DFT results

compound & symmetry & method & result \\
\hline
CaCu₄S₃ & Cmcm & DFT-r2SCAN & conduction-band effective mass along c 0.17 m_0; electron effective mass along b 0.50 m_0; electron effective mass m_e* along the a direction 0.64 m_0 \\
Cs2K2OBr2 & I4/mmm & r²SCAN+rVV10 & m_e* (∥ ab) 0.39 m_0; conduction-band effective mass along c 0.45 m_0 \\
Cu₃FeCmTi₃O₁₂ & R-3 & r²SCAN+U & m_e* (∥ ab) 1.4 m_0; conduction-band effective mass along c 1.8 m_0 \\
gold(III) fluoride & P6₁22 & r²SCAN+rVV10 & m_e* (∥ ab) 3.6 m_0; conduction-band effective mass along c 1.8 m_0 \\
CeBr3 & P63/m & r²SCAN+U & conduction-band effective mass along c 27 m_0 \\
Li₂PbPaCl₈ & P-1 & r²SCAN+rVV10 & electron effective mass at 12° from [01−1] 25 m_0; effective electron mass at 15° to the a* axis 46 m_0 \\
CsPuGeSe3 & P21/m & r²SCAN+rVV10 & electron effective mass along b 0.17 m_0; electron effective mass m_e* along the a direction 2.5 m_0; conduction-band effective mass normal to the (001) plane 22 m_0 \\
CuScS₂ & P2/m & DFT-r2SCAN & electron effective mass at 19° from [10−1] 0.38 m_0; electron effective mass at 15° from [101] 0.58 m_0; electron effective mass along b 0.84 m_0 \\
MgPdF₆ & R-3 & DFT-r2SCAN & m_e* (∥ ab) 11 m_0; conduction-band effective mass along c 5.1 m_0 \\
YMn2O5 & Pbam & r²SCAN+U & conduction-band effective mass along c 1.8 m_0; electron effective mass along b 23 m_0; electron effective mass m_e* along the a direction 28 m_0 \\
BaAgAuGeSe₄ & C2 & r²SCAN+rVV10 & electron effective mass along b 0.42 m_0; electron effective mass at 17° from the c axis 0.51 m_0; effective electron mass at 17° to the a* axis 0.76 m_0 \\
MgN₂I₂ & C2/m & r²SCAN+rVV10 & electron effective mass m_e* along the a direction 0.40 m_0; electron effective mass along b 0.55 m_0; conduction-band effective mass normal to the (001) plane 1.9 m_0 \\